| Formula | Space group | System | Method | Result |
|---|---|---|---|---|
| trigonal TiWC | No. 156 | external pressure of 2.5 GPa | DFT-PBEsol | volume 12.2 Å³/atom |
| tetragonal potassium tetrafluoroaurate(III) | No. 140 | - | HSE06@PBE | calculated band gap 4.53 eV |